Computed values

triclinic La<sub>2</sub>NiS<sub>6</sub>Zn (space group P-1) by r2SCAN+rVV10 → heat of formation -1.5 eV atom⁻¹
LiVTe2 (space group C2/m), (001) surface by r²SCAN → γ<sub>surf</sub> 0.4 J/m^2